At the DFT (r2SCAN) level, SnPdRh2Sc4 [R-3m] shows a real part of the dielectric constant at a wavelength of 633 nm of -0.99 and an imaginary part of the dielectric constant at a wavelength of 633 nm of 6.8. According to DFT (r2SCAN), Ba2Pt4Ge3Bi [P-4m2] has a principal component of the electric field gradient at the barium site of 2.55 ×10²¹ V/m², a Ba quadrupolar asymmetry parameter η_Q of 0.73, a Ba quadrupolar coupling constant C_Q (absolute value) of 14.5 MHz, a highest ν_NQR(Ba) of 7.89 MHz, a principal component of the electric field gradient at the bismuth site of -39.7 ×10²¹ V/m² and a Bi quadrupolar asymmetry parameter η_Q of 0.00. At the DFT (r2SCAN) level, NaLiHfF6 [P-31c] shows a m* of holes parallel to the (001) plane of 26 m0 and a m*_h,∥c of 6.1 m0. At the DFT (r2SCAN) level, IrCaGe [P21/c] shows a Ca 3d partial density of states at the Fermi level per eV per Ca atom of 0.18, an Ir 5d partial density of states at the Fermi level per eV per Ir atom of 0.35, a Ge 4s partial density of states at the Fermi level per eV per Ge atom of 0.024 and a Ge 4p partial density of states at the Fermi level per eV per Ge atom of 0.24. At the r2SCAN+U level, VP2O7 [P-1] shows a principal component of the electric field gradient at the vanadium site of 8.19 ×10²¹ V/m², a V quadrupolar asymmetry parameter η_Q of 0.26, a V quadrupolar coupling constant C_Q (absolute value) of 10.3 MHz and a highest ν_NQR(V) of 2.19 MHz. According to DFT (r2SCAN), Ba2GeO4 [P21/c] has a CBM effective mass of 0.42 m0. At the DFT (r2SCAN) level, Cs4B9S9 [P-1] shows a theoretical VBM–CBM gap of 3.46 eV. At the DFT (r2SCAN) level, Cs3ErAs2O8 [P-3m1] shows a principal component of the electric field gradient at the arsenic site of -5.14 ×10²¹ V/m², an As quadrupolar asymmetry parameter η_Q of 0.00, an As quadrupolar coupling constant C_Q (absolute value) of 38.7 MHz and a highest ν_NQR(As) of 19.3 MHz. According to DFT (r2SCAN), the 237Np Mössbauer spectrum of RbIn2NpBr6 [R3] has a chemical isomer shift of neptunium with respect to NpAl2 of 29 mm/s. According to r2SCAN+U, MnLiNa2Cl6 [P1] has a splitting between the top valence band and the next same-spin band of 0.52 eV and an energy separation between the spin-up and spin-down valence-band maxima of 0.56 eV. According to r2SCAN shifted to the HSE06 gap, Li2KSbS4 [I-42m] has a refractive index in the long-wavelength limit of 2.09, an optical dielectric constant of 4.37, a n(589 nm) of 2.18, a birefringence in the long-wavelength limit of 0.035, a Δn at 589 nm of 0.043 and a reciprocal dispersive power of 15. At the DFT (r2SCAN) level, PtIrRhCo [P4mm] shows an elastic modulus c11 of 527 GPa, an elastic modulus c12 of 116 GPa, an elastic modulus c13 of 196 GPa, an elastic modulus c33 of 370 GPa, an elastic modulus c44 of 162 GPa and an elastic modulus c66 of 97.9 GPa.